Computed values

When Y2Sc3Sn2 (space group C2/m) is calculated with r2SCAN, the main component Vzz of the EFG tensor at Y is 2.78 ×10²¹ V/m², the EFG asymmetry parameter η at the Y site is 0.16, the main component Vzz of the EFG tensor at Sn is 6.67 ×10²¹ V/m² and the EFG asymmetry parameter η at the Sn site is 0.94.
When Sr7GeN6 (space group Pbcn) is calculated with r2SCAN, the r2SCAN gap without SOC is 1.63 eV.